ordered GaP$_{0.4}$As$_{0.6}$(11$\bar{2}$0) [R3m], 4.0 Å thick | r2SCAN meta-GGA (remark: doubtful: it includes the strain energy of another functional's geometry) | surface energy γ: 0.60 J/m^2
Hg2Zn3S4Se [Imm2], (010) surface, 7.9 Å film | r2SCAN+D4 (remark: doubtful: it includes the strain energy of another functional's geometry) | surface energy γ: 0.46 J/m^2